{"compound": "Pt5Au", "space_group": "P4/mmm", "method": "r2SCAN", "real part of the dielectric constant at a wavelength of 633 nm": -20, "imaginary relative permittivity (2nk) at 633 nm": 21}
{"compound": "LaTiPt2Zn", "space_group": "I-4m2", "method": "r2SCAN", "real part of the dielectric constant at a wavelength of 633 nm": -0.86, "imaginary relative permittivity (2nk) at 633 nm": 20}
{"compound": "Rb3Ag2PdCl9", "space_group": "P-3m1", "method": "r2SCAN+rVV10", "real part of the dielectric constant at a wavelength of 633 nm": -1.4, "imaginary relative permittivity (2nk) at 633 nm": 3.2}
{"compound": "Sr4CaMg2", "space_group": "R-3m", "method": "r2SCAN", "real part of the dielectric constant at a wavelength of 633 nm": -7.6, "imaginary relative permittivity (2nk) at 633 nm": 5.5}
{"compound": "Ti4FeCo", "space_group": "P4/mmm", "method": "r2SCAN", "real part of the dielectric constant at a wavelength of 633 nm": 2.7, "imaginary relative permittivity (2nk) at 633 nm": 26}
{"compound": "Fe5Al3", "space_group": "Cmmm", "method": "r2SCAN", "real part of the dielectric constant at a wavelength of 633 nm": 2.7, "imaginary relative permittivity (2nk) at 633 nm": 15}
{"compound": "Sc3Pt4Sn4", "space_group": "Immm", "method": "r2SCAN", "real part of the dielectric constant at a wavelength of 633 nm": 5.6, "imaginary relative permittivity (2nk) at 633 nm": 20}
{"compound": "La2PtTe", "space_group": "R-3m", "method": "r2SCAN+rVV10", "real part of the dielectric constant at a wavelength of 633 nm": 3.0, "imaginary relative permittivity (2nk) at 633 nm": 3.9}